Calculated properties

HfTi3O8 in R-3m
functional: DFT-HSE06
remark: doubtful: it includes the strain energy of another functional's geometry
E_f: -3.11 eV per atom

FeRhAu in P4/nmm
functional: rMS-RPBEl
total magnetic moment per atom: 1.05 μB/atom

Mn2Ag2AsS6 in C2/c
functional: DFT-HSE06
calculated VBM–CBM gap: 0.00 eV

TlI-type tin monosulfide, uniaxial strain ε = +1.6% along [010]
functional: TASK
calculated lowest direct band-gap energy E_dir: 1.664 eV
measured: unstrained SnS (orthorhombic, Pnma): smallest direct gap = 1.3 eV (bulk)

GeSiO4 in P-421m, biaxially strained by -0.8% in the (100) plane
functional: MACE-MPA-0 (machine-learned potential)
volume: 8.8 A^3/atom

BaCuSnF6 in C2
functional: DFT-r2SCAN
mean Sn-site bond distance (CN = 6): 2.416 angstrom

U2Co3Al in P63/mmc
functional: PBEsol+SOC
near-Fermi-level density of states (DOS, window half-width ≈ 0.4 eV): 1.661 states/eV per atom

BaSrPdAg3Ga4 in I212121
functional: DFT-HSE06
volume: 22.7 A^3/atom

CdHg3MgSe5 in C222
functional: DFT-r2SCAN
E_f: -0.58 eV per atom

YZnAl in P63/mmc
functional: DFT-r2SCAN
volume: 20.7 A^3/atom

beta-zinc pyrovanadate
functional: DFT-HSE06
remark: doubtful
me*: 1.30 mₑ

SrHg2InBi in C2/m, biaxially strained by +2% in the (010) plane
functional: BEEF-vdW
near-Fermi-level density of states (DOS, window half-width ≈ 0.2 eV): 0.287 states/eV per atom
average in-plane normal stress (+ tensile, − compressive): 0.514 GPa